Calculated properties

We ran HSE06 on monoclinic ordered Sr0.2Ca0.8O(010) surface (C2/m) (3.4 Å thick film) and found that its calculated band gap is 3.35 eV.
We ran r2SCAN on MgYAg2 (P4/mmm) and found that its calculated band gap is 0.00 eV.
When the (001) surface of Sc2ZrN3 (Immm) (9.5 Å film) is calculated with MS-B86bl, the calculated band gap is 0.00 eV.
When orthorhombic KLiO (Cmce) is calculated with HISS, the calculated band gap is 4.82 eV.
When rhombohedral CaZn2TeO6 (R3) is calculated with CAM-B3LYP, the calculated band gap is 7.13 eV.
When orthorhombic CaPtAl(100) surface (Pnma) (14.2 Å thick film) is calculated with WC, the calculated band gap is 0.00 eV.
When monoclinic ScIn3Ga4O12 (C2/m) is calculated with HISS+SOC, the calculated band gap is 4.69 eV.
When the (100) surface of LaPtAuAl2 (P4/nmm) (4.4 Å film) is calculated with HSE06, the calculated band gap is 0.00 eV.
We ran HSE06 on orthorhombic Li4TaNbV2S8 (Imm2) and found that its calculated band gap is 0.36 eV.
We ran r2SCAN on tetragonal GeSc2Te4(100) surface (I-4m2) (8.7 Å thick film) and found that its calculated band gap is 0.71 eV.
We ran HISS on a (11-20)-oriented film of ScInAl (ca. 14 Å thick, outermost aluminum exchanged for cadmium) and found that its calculated band gap is 0.00 eV.
When monoclinic Sr6TeSe2I6 (C2/m) is calculated with HSE06+D3, the calculated band gap is 3.76 eV.